DFT results

Rh2PtNiAl4 (space group R-3m), +3% [1-100]/[0001] shear strain; PBEsol; density of states N(E) averaged over approximately E_F ± 0.2 eV 0.544 states/eV per atom; E_strain 0.333 meV per atom; τ_shear 0.343 GPa
Ni9Cu2Ag (space group C2/m); HSE06 (remark: doubtful); mixing enthalpy with respect to R-3m Ni3Cu and R-3m Ni3Ag 1.899 meV per atom